Calculated properties

Formula  Space group  System  Functional  Remark  Result
(2×1)-reconstructed Si(100) carrying one F on every dimer atom  -  etch step (*Ge)(*Si)SiF2 + F(g) → (*Ge)SiF3 + *Si• (F• breaking the Si-Si back bond; once the site has reacted with 1 F2; Ge in place of one of the site's Si neighbours), 1.18 nm^2 surface supercell  HSE06-D3(BJ)//r2SCAN+rVV10 with a CCSD(T) cluster correction  not checked against measurements; the path was followed in a higher electronic state  ΔE from the separated reactants to the product -3.98 eV
MgZnO2, Pmc2₁ phase, with 6.25% of Zn replaced by Si (1.3 × 10^21 cm^-3)  -  ordered alloy, periodic dopants in charge state q = 0, undoped lattice parameters from r2SCAN, w/o SOC  TASK on r2SCAN geometries  the same calculation in HSE06 missed its lab check  rigid-band blue shift of the absorption edge of the undoped host at the same electron density 1.508 eV; optical effective mass of the undoped host in the rigid-band approximation at the same electron concentration 0.599 m_0; bare plasma energy for the same number of electrons in the rigid bands of the undoped host 2.47 eV
C on O's site with added H near the interface of amorphous SiO2 on amorphous InGaZnO4 (model 2)  -  6.6 Å into the a-InGaZnO4 from interface 1  HSE  one site in one model; includes a wider rearrangement of the stack; an unsure charge correction; a nearby site is lower; a lower state of another sort isn't counted; its depth differs with its charge; not checked against measurements  E_bind of H (isolated-atom reference, positive = stable against loss of the atom), same charge +3 with and without the atom 0.65 eV
A-La2O3  -  complex of Si substituting for La and a vacancy on the O sublattice (Si(La)–V(O)), charge +2, spin 1/2, on the O site with 6 La at a mean 2.73 Å, about Cs symmetry, nucleus: La with 7 O at 2.35 to 2.85 Å, 3.81 Å from the atom with the most spin, mean of 2 alike  HSE  the isotropic part lacks core polarization  smallest-magnitude principal value of the ¹³⁹La hyperfine tensor 14.4 MHz; middle eigenvalue of the ¹³⁹La hyperfine interaction tensor (ordered by absolute value) 14.6 MHz; principal ¹³⁹La hyperfine coupling of largest magnitude 15.2 MHz
CoSi2  Fm-3m  randomly placed Ag atoms on Co sites, 5.8 per 100 lattice sites, or 17% of the Co sites, atoms at rest, averaged over directions  r2SCAN + Kubo-Greenwood on PBEsol geometries  -  residual (zero-temperature) resistivity 13.8 μΩ cm; concentration-normalised residual resistivity of the defects 2.4 μΩ cm per % of sites
C on Hf's site near the interface of monoclinic HfO2(001) on amorphous SiO2  -  0.4 Å from interface 2 on the m-HfO2 side, 7-fold O-coordinated site  r²SCAN  one site in one model; includes a wider rearrangement of the stack; its depth differs with its charge; the same calculation in HSE06 missed its lab check  (0/-2) charge transition level above the VBM of monoclinic HfO2 3.66 eV
antiparallel bilayer of MoGe2N4 with its upper layer shifted 5/6 of the cell's long diagonal from AbBcBbA AcCbCcA stacking  -  sites lettered from the bottom, anions in capitals, AbBcBbA BaAcAaB is at 1/3  r2SCAN+rVV10  not checked against measurements  energy of this stacking minus that of AbBcBbA BaAcAaB stacking 77.33 meV per unit cell; vertical distance between the nearest atomic planes of adjacent layers 3.175 Å
wurtzite Al0.67Sc0.33N with C on 4.17% of the anion sites and O on 4.17% of the anion sites  -  stress-free, one quasi-random Al32Sc16C2N44O2 cell, uniform polarization reversal through the layered hexagonal structure  r²SCAN  not checked against measurements  polarisation switching barrier 97.0 meV per formula unit; relative energy of the reversed state (initial state = 0, dopants not redistributed) 22.5 meV per formula unit; spontaneous polarisation along c, taken as half the switched charge 104.9 μC/cm2
baddeleyite (ZrO2)  -  complex of Ge substituting for Zr and Sc substituting for Zr (Ge(Zr)–Sc(Zr)), charge 0, spin 1/2, about C1 symmetry, nucleus: Zr with 7 O at 2.04 to 2.33 Å, 2.17 Å from the atom with the most spin  PBEsol on HSE06 geometries  a lower, rearranged state exists; the isotropic part lacks core polarization  axial hyperfine parameter b of ⁹¹Zr (defined by A∥ = a + 2b) -0.86 MHz
clean Cu(111) surface  -  C atom (bonded to 3 H and Al) of intact adsorbed AlMeCl2, θ = 1.14 nm⁻²  r2SCAN+rVV10  -  C-H bond distance 1.09 Å; C-Al bond distance 1.95 Å; height above the topmost non-hydrogen atom of the adsorbate-free surface 3.4 Å
monolayer PtSe2 on a polar monolayer of CuInP2Se6  -  √3×√3 on 1×1 cells, rotated by 30°, the polar layer strained to fit, the polar layer's dipole away from PtSe2, which lies on its side without the Cu  rev-vdW-DF2  not checked against measurements; sensitive to the choice of valence shells  layer-layer binding energy 19.61 meV Å⁻²; vertical distance between the nearest atomic planes of adjacent layers 2.960 Å
W  Im-3m, no. 229  germanium atoms randomly occupying tungsten lattice sites, mean over directions with stationary atoms, 3.0 defects for every 100 sites of the host lattice  r2SCAN + Kubo-Greenwood on PBEsol geometries  spin-orbit coupling, which is left out, would probably raise it  residual (zero-temperature) resistivity 30.3 μΩ cm; concentration-normalised residual resistivity of the defects 10 μΩ cm per % of sites
Si (Fd-3m) doped with 0.463 at.% substitutional N (2.3×10²⁰ cm⁻³)  -  neutral dopant in a 3m configuration, repeated periodically, cell clamped at the dopant-free r2SCAN lattice, SO coupling ignored  LAK on r2SCAN geometries  not checked against measurements; another form is close in energy, and other methods may prefer it  atom-projected weight of N at the conduction band edge EC 1.3 %; conduction-band-edge spin splitting ΔEc (minority − majority) -0.038 eV
reaction between H2O2 and Ga(OH)2(NHGaF(OH)(H2O))(H2O) in water yielding GaF(OH)(OOH)(H2O) and Ga(OH)2(NH2)(H2O)  -  undissociated species, c = 1 mol/L, pure H2O as implicit solvent only  ωB97M-V/C-PCM//B3LYP-D4  checked against only a few measurements  change in Gibbs energy on reaction at 25 °C 14.8 kJ/mol
SnF4(001)  -  reaction Sn(tfac)* + F* + Htfac(g) → Sn(tfac)2* + HF(g) (tfac = trifluoroacetylacetonate) at a top Sn atom (originally bonded to 6 F), 1.65 nm^2 surface supercell  rev-vdW-DF2//r2SCAN+rVV10  not checked against measurements  reaction energy for uptake of the ligand -0.13 eV
intermediate in the aqueous oxidation of the Si-H bond of SiH2(NH2)-H (a cluster model of hydrogen-rich nitride or polysilazane) by H2O2  -  3 further explicit waters, etchant at 1 mol/L, multistep oxidation; at this point: adduct  ωB97M-V/SMD//B3LYP-D4  -  Wiberg index of the scissile Si–H bond to the leaving group 0.90; IAO partial charge of the central Si 0.97 e; q_IAO(leaving H) -0.20 e; Si–O Wiberg index for the newly created bond 0.51